Simulation summary

1. Ta₈Al₁₆C₂₁ (#160), non-spin-polarized: DFT-r2SCAN formation energy per atom -0.23 eV per atom
2. Mn5Co3 (P4/mmm): DFT-r2SCAN shear modulus μ 91 GPa, E 223 GPa
3. Pb₉TiO₁₁ (#75): HSE06+D3 calculated band gap Eg 2.31 eV
4. Ru5PtGa6 (Immm): DFT-r2SCAN net magnetization 0.00 μB/atom
5. HfRhGa (#189): DFT-r2SCAN shear modulus μ 42 GPa, E 117 GPa
6. Hf₅O₂N₅ (203̄) surface (#12): DFT-r2SCAN electron work function 4.09 eV
7. ScCoAl₅ (#123): DFT-r2SCAN shear modulus μ 81 GPa, E 196 GPa
8. Co3O4 (Fd-3m): r2SCAN+U site magnetic moment (max.) 2.45 Bohr magnetons, saturation magnetic polarisation Js 0.00 T, energy change from FM to the most stable non-FM ordering -17 meV per magnetic atom; vs experimental value: ordered moment 3.26 μB (spinel, for Co, 4.2 K, Co2+ on tetrahedral A sites)